DFT results

## VNbO4 (Pbcn), (010) surface, 11.5 Å film
DFT-HSE06 results
remark: doubtful: it includes the strain energy of another functional's geometry
surface energy: 1.14 J/m²

## hexagonal Pd6SiSb2 (10-10) surface (P-62m, hexagonal), d_slab = 12.1 Å
MACE-MPA-0 (machine-learned potential) results
surface energy: 0.80 J/m²